[r2SCAN with half a core hole] amorphous InZnO_x (In/Zn = 5/1), O atom (neighbours In at 2.10 Å (which has 5 O), In at 2.14 Å (5 O), In at 2.19 Å (5 O); 3.18 Å from the defect) at an O vacancy (charge +2; the missing O was bonded to 3 In; nearest metals In at 2.3 Å, In at 2.5 Å, In at 3.2 Å, In at 3.6 Å and In at 3.7 Å), 1 eV broadening, energy scale calibrated to ZnO's measured peak (remark: such values missed their lab check; a learned potential made the glass; includes a lasting rearrangement of the glass): peak energy of the O K-edge absorption (5th of 5 peaks) = 545.2 eV
[LAK with a full core hole on r2SCAN geometries] amorphous In-Ga-Zn-O (In:Ga:Zn = 3:1:1), O atom (neighbours In at 2.07 Å (which has 5 O), In at 2.10 Å (6 O), In at 2.10 Å (5 O)), defect-free, quenched sample 5, 1 eV broadening, energy scale calibrated to ZnO's measured peak (remark: such values missed their lab check; a learned potential made the glass): peak energy of the O K-edge absorption (5th of 5 peaks) = 545.7 eV
[LAK with a full core hole on r2SCAN geometries] amorphous InGaZnO4 of low density (5.53 g/cm³), O atom (of a hydroxyl; neighbours In at 2.06 Å (which has 5 O), In at 2.10 Å (6 O); H at 0.988 Å; 0.99 Å from the defect) at interstitial H (charge +1; as a hydroxyl; nearest metals In at 2.6 Å, In at 2.6 Å, Ga at 2.8 Å, Zn at 3.1 Å and In at 3.1 Å), 1 eV broadening, energy scale calibrated to ZnO's measured peak (remark: such values missed their lab check; a learned potential made the glass; includes a lasting rearrangement of the glass): peak energy of the O K-edge absorption (5th of 5 peaks) = 546.8 eV
[LAK with a full core hole on r2SCAN geometries] amorphous InGaO_x (In/Ga = 3/1), O atom (neighbours Ga at 1.86 Å (which has 4 O), Ga at 2.09 Å (6 O), In at 2.19 Å (6 O), In at 2.40 Å (6 O)), defect-free, quenched sample 6, rearranged to a lower form, 1 eV broadening, energy scale calibrated to ZnO's measured peak (remark: such values missed their lab check; a learned potential made the glass): peak energy of the O K-edge absorption (5th of 6 peaks) = 541.7 eV, peak energy of the O K-edge absorption (6th of 6 peaks) = 546.4 eV
[r2SCAN with half a core hole] amorphous InZnO_x (In/Zn = 1/1), O atom (neighbours Zn at 1.95 Å (which has 4 O), Zn at 1.96 Å (4 O), In at 2.10 Å (3 O), In at 2.51 Å (5 O); 2.86 Å from the defect) at an O vacancy (charge 0; the missing O was bonded to 1 In and 2 Zn; nearest metals In at 1.2 Å, Zn at 1.8 Å, Zn at 1.8 Å, In at 3.4 Å and Zn at 3.5 Å), 1 eV broadening, energy scale calibrated to ZnO's measured peak (remark: such values missed their lab check; a learned potential made the glass): peak energy of the O K-edge absorption (5th of 5 peaks) = 546.5 eV
[r2SCAN with a full core hole] non-crystalline Ga2O3, O atom (neighbours Ga at 1.85 Å (which has 4 O), Ga at 1.94 Å (5 O), Ga at 2.05 Å (5 O); 2.5 Å from the defect) at an O vacancy (charge +2; the missing O was bonded to 3 Ga; nearest metals Ga at 2.2 Å, Ga at 2.5 Å, Ga at 2.5 Å, Ga at 3.0 Å and Ga at 3.6 Å), 1 eV broadening, energy scale calibrated to ZnO's measured peak (remark: such values missed their lab check; a learned potential made the glass): peak energy of the O K-edge absorption (5th of 5 peaks) = 544.6 eV
[r2SCAN with a full core hole] amorphous GaZnO_x (Ga/Zn = 5/1), O atom (neighbours Ga at 1.84 Å (which has 4 O), Ga at 1.93 Å (5 O), Zn at 1.97 Å (4 O)), defect-free, quenched sample 4, 1 eV broadening, energy scale calibrated to ZnO's measured peak (remark: such values missed their lab check; a learned potential made the glass): peak energy of the O K-edge absorption (5th of 5 peaks) = 545.2 eV